DFT results

D03 NiFe3 by DFT-PBEsol (remark: doubtful: the cell and its end members may not have kept one structure) => energy of mixing from Fe and Ni in the Im-3m structure 31.33 meV/atom
FeNi intermetallic [Pm-3m] by WC (remark: doubtful: the cell and its end members may not have kept one structure) => energy of mixing from Fe and Ni in the Im-3m structure 30.49 meV/atom